Calculated properties

formula	space group	method	remark	energy of mixing from ZrCoZn and ZrCoHg in the P-62m structure [meV/atom]
Co3 Hg2 Zn1 Zr3	Amm2	LDA	doubtful: it includes the strain energy of another functional's geometry	-17.02